Calculated properties

With HSE06 on r2SCAN geometries, we obtain for an In atom (bonded to 5 O; 2.81 Å from the defect) at interstitial H (charge -1; as a hydroxyl; nearest metals Ga at 2.4 Å, In at 2.8 Å, In at 2.8 Å, Ga at 2.9 Å and Zn at 2.9 Å) in low-density a-InGaZnO4 (ρ = 5.53 g/cm³) (remark: such values missed their lab check, which had only other elements; a learned potential made the glass; it may ionize in a larger cell; metals trap two of the electrons, and in HSE06 such forms are almost never as stable as charge +1; includes a lasting rearrangement of the glass) a ¹¹⁵In quadrupolar coupling constant C_Q of -138 MHz.